Computed values

r²SCAN predicts that an O atom (bonded to 2 Ga and 1 Zn; 2.87 Å from the defect) at an O vacancy holding one H (charge -1; as H on metal; the missing O was bonded to 2 In and 1 Ga; nearest metals Ga at 1.6 Å, In at 2.3 Å, Ga at 3.3 Å, In at 3.6 Å and In at 3.7 Å) in underdense amorphous InGaZnO4 of density 4.75 g/cm³ (remark: not checked against measurements; a learned potential made the glass; metals trap two of the electrons, and in HSE06 such forms are almost never as stable as charge +1; without the cell's charged background, about 0.2 eV higher per unit of positive charge; with the core hole its sign may differ) has an O 1s BE shift (initial state only) vs. mean O BE of the defect-free film of -0.04 eV and an initial-state O 1s core-level binding energy shift relative to the same atom in the defect-free structure of -0.21 eV.